compound  functional  result
Cu3Pd (L12) at Pd richness 0.8  VASP (PBEsol)  average surface energy 1.66 J/m²; averaged surface stress 1.70 N/m
L1_2 phase of Ir3V with V richness equal to 0.89  PBE  average surface energy 2.69 J/m²; spread of the work function Φ 422 meV
TiRu (B2) at Ru richness 1  VASP (PBEsol)  average surface energy 2.92 J/m²; spread of the work function Φ 393 meV; averaged surface stress 2.63 N/m
TiRe (B2) at Re richness 0.26  VASP (PBEsol)  average surface energy 1.91 J/m²; surface share of the most exposed facets 89.0 %; averaged surface stress 0.574 N/m
bcc Ta  Ours   (PBE, five facets)  average surface energy 2.44 J/m²; spread of the work function Φ 404 meV; averaged surface stress 2.08 N/m
ZrN (B1) at nitrogen richness 0.5  PBE  average surface energy 1.48 J/m²; averaged surface stress 2.99 N/m
ZrRu (B2) at ruthenium richness 0.1  PBE  average surface energy 1.74 J/m²
L1_2 phase of Co3V with V richness equal to 0.8  VASP (PBEsol)  average surface energy 3.15 J/m²; spread of the work function Φ 498 meV; averaged surface stress 1.56 N/m
NbRe (B2) at rhenium richness 0.4  VASP (PBEsol)  average surface energy 2.84 J/m²; spread of the work function Φ 467 meV; averaged surface stress 2.33 N/m
RuAl (B2) at aluminum richness 0.8  PBE  average surface energy 1.44 J/m²; spread of the work function Φ 96 meV; averaged surface stress -1.87 N/m
Rh3Ta (L12) at Ta richness 0.45  Ours   (PBE, five facets)  average surface energy 2.47 J/m²; spread of the work function Φ 261 meV; averaged surface stress 1.55 N/m